DFT results

| compound | symmetry | case | functional | result |
|---|---|---|---|---|
| RbBiSiS4 | P21/c | electron transport | r2SCAN + SOC | thermopower at 600 K for a doping level of 1e+18 cm⁻³ -626 μV K⁻¹; thermopower at 600 K for a doping level of 1e+19 cm⁻³ -428 μV K⁻¹; thermopower at 600 K for a doping level of 1e+20 cm⁻³ -232 μV K⁻¹; thermopower at 600 K for a doping level of 1e+21 cm⁻³ -59 μV K⁻¹ |
| CdZnTe2 | I-42d | holes | r2SCAN + SOC | thermopower at 600 K for a doping level of 1e+18 cm⁻³ 557 μV K⁻¹; thermopower at 600 K for a doping level of 1e+19 cm⁻³ 360 μV K⁻¹; thermopower at 600 K for a doping level of 1e+20 cm⁻³ 176 μV K⁻¹; thermopower at 600 K for a doping level of 1e+21 cm⁻³ 61 μV K⁻¹ |
| YSeF (yttrium fluoroselenide) | P21/m | holes | HSE06 + SOC | thermopower at 600 K for a doping level of 1e+18 cm⁻³ 549 μV K⁻¹; thermopower at 600 K for a doping level of 1e+19 cm⁻³ 352 μV K⁻¹; thermopower at 600 K for a doping level of 1e+20 cm⁻³ 167 μV K⁻¹; thermopower at 600 K for a doping level of 1e+21 cm⁻³ 50 μV K⁻¹ |
| Ag2Hf(BO3)2 | C2/m | electron transport | r2SCAN + SOC | thermopower at 600 K for a doping level of 1e+18 cm⁻³ -477 μV K⁻¹; thermopower at 600 K for a doping level of 1e+19 cm⁻³ -282 μV K⁻¹; thermopower at 600 K for a doping level of 1e+20 cm⁻³ -112 μV K⁻¹ |